DFT results

r2SCAN + T-matrix gives Au on Ga's site in wurtzite GaN [P63mc] (charge +1, 3 unpaired electrons) (remark: not checked against measurements; the defect's scattering is probably a little low; a weak resonance can come from the cell's size; leaves out scattering by the defect's spin or reorientation) a frequency of resonant phonon scattering of 2.2 THz.

PBEsol (partly with r2SCAN force constants) + T-matrix predicts that the Y_Al defect in α-aluminium oxide [R-3c, No. 167] (neutral charge state) (remark: not checked against measurements) has a frequency of resonant phonon scattering of 3.6 THz.

PBEsol (partly with r2SCAN force constants) + T-matrix gives the Br_Ge defect in diamond-cubic germanium (charge state +1) (remark: not checked against measurements; rough, as its electronic state depends on the k-points; the host's gap nearly or wholly closes in this functional) a frequency of resonant phonon scattering of 1.3 THz.

r2SCAN + T-matrix predicts that the Zr_C defect in 4H-carborundum [P63mc, No. 186] (4H crystal, defect of charge +1 and spin 2S = 1, Zr sitting off the k-type C lattice site) (remark: not checked against measurements; the defect's scattering is probably a little low; a weak resonance can come from the cell's size; leaves out scattering by the defect's spin or reorientation) has a frequency of resonant phonon scattering of 4.6 THz.

PBEsol (partly with r2SCAN force constants) + T-matrix gives the As_In defect in IGZO [R3m, No. 160] (ordered structure, neutral charge state) (remark: not checked against measurements; the real, disordered material conducts heat much less well) a frequency of resonant phonon scattering of 1.8 THz.

r2SCAN + T-matrix predicts that Ni on B's site in BN [F-43m] (neutral, 3 unpaired electrons) (remark: not checked against measurements; leaves out scattering by the defect's spin or reorientation) has a frequency of resonant phonon scattering of 7.3 THz.

r2SCAN + T-matrix predicts that the Nb_Si defect in β-trisilicon tetranitride (charge state +1) (remark: not checked against measurements; the defect's scattering is probably a little low; a weak resonance can come from the cell's size; this method makes the pure crystal's conductivity far too high) has a frequency of resonant phonon scattering of 4.6 THz.

r2SCAN + T-matrix predicts that the N_P defect in cubic aluminium phosphide (neutral charge state) (remark: not checked against measurements) has a frequency of resonant phonon scattering of 6.6 THz.